DFT results

compound & space group & functional & mean distance from Br to its 2 nearest neighbours [Å] \\
\hline
Sr$_2$Pb$_4$O$_4$Br$_3$Cl & P1 & r2SCAN+rVV10 & 3.020 \\